First-principles data

Within r2SCAN+U, InCrUO6 [#163] is found to have a site moments (Cr) of 2.41 μB and a site moments (U) of 0.11 μB.

Sr2LaPt9 [#166] was studied in r²SCAN, where its quadrupole coupling size (La) equals 79.9 MHz and its highest NQR line (La) equals 17.1 MHz.

CaMn2(P2O7)2 [#1] was studied in r2SCAN+U, where its Curie Weiss temperature equals 15 K.

Tl4PbTe3 [#140] was studied in r2SCAN+rVV10 shifted to the HSE06 gap, where its refractive index at long wavelengths equals 4.40, its electronic permittivity equals 19.3, its refractive index at 589 nm equals 5.92, its birefringence at long wavelengths equals 0.048, its birefringence at 589 nm equals 0.251 and its onset of direct absorption at 1 per μm equals 1.13 eV.

SrInAl [#46] was studied in r²SCAN, where its field gradient Vzz (Sr) equals 2.29 ×10²¹ V/m², its field gradient's asymmetry (Sr) equals 0.17, its quadrupole coupling size (Sr) equals 16.9 MHz, its highest NQR line (Sr) equals 2.81 MHz, its field gradient Vzz (In) equals -2.40 ×10²¹ V/m² and its field gradient's asymmetry (In) equals 0.34.

Tl2Cr2AsS6 [C2/m] was studied in r²SCAN, where its mean spins with what they induce (Cr) equals 2.5 μB.

PtVS2 [#166] was studied in r²SCAN, where its mean Bader basin volume (Pt) equals 20.1 Å³, its mean Bader basin volume (V) equals 8.5 Å³ and its mean Bader basin volume (S) equals 17.1 Å³.

La3Pt7Au2 [R-3m] was studied in r²SCAN, where its colour CIELAB (L*) equals 80, its colour CIELAB (a*) equals 0.00, its colour CIELAB (b*) equals 4 and its colour CIELAB (C*) equals 4.

Within r2SCAN+U+rVV10, CsCoAsCl6 [C2] is found to have a magnetisation of 0.13 T.

Within r²SCAN, Sr8Rh3TiO16 [#121] is found to have a plasma frequency of 1.48 eV, a rms Fermi velocity of 1.94 ×10⁵ m/s, a resistivity times mean free path of 52.2 ×10⁻¹⁶ Ω m², a lowest plasma frequency of 0.11 eV, a highest plasma frequency of 1.81 eV and a resistivity times mean free path along best axis of 35.0 ×10⁻¹⁶ Ω m².

Pt4B [#68] was studied in r²SCAN, where its states at Fermi level with spin-orbit coupling equals 0.43 per eV per atom and its cohesive energy with spin-orbit coupling equals 5.43 eV/atom.

CuAg8Ga2 [#12] was studied in r²SCAN, where its plasma frequency equals 6.98 eV, its rms Fermi velocity equals 10.9 ×10⁵ m/s, its resistivity times mean free path equals 11.4 ×10⁻¹⁶ Ω m², its lowest plasma frequency equals 6.66 eV, its highest plasma frequency equals 7.14 eV and its resistivity times mean free path along best axis equals 11.0 ×10⁻¹⁶ Ω m².